Calculated properties

Within hybrid DFT (HSE06), SrCeNi2P2 (space group P-3m1) is found to have a calculated electronic band gap of 0.00 eV. Within DFT (r2SCAN), Cu3 Sr1 (space group Pmmn) is found to have a calculated electronic band gap of 0.00 eV. Sc3InN2 (space group P63/mmc) was studied in DFT (r2SCAN), where its electronic density of states at the Fermi level N(EF) equals 0.34 per eV per atom. Within r2SCAN+rVV10, At3 K1 Rb2 (space group P-3m1) is found to have a calculated minimum direct energy gap of 3.53 eV, a calculated Eg (with SOC) of 2.70 eV and a calculated lowest direct energy gap with spin–orbit effects of 2.70 eV.